Simulation summary

1. initial complex of HfH3I with BH3 on the gas-phase ligand-exchange pathway to HfH4 + BH2I, singlet: ωB97X-D3(BJ) d(B–I) for the bond formed by the reaction 4.30 angstrom, B-I Mayer bond order (bond formed by the reaction) 0.00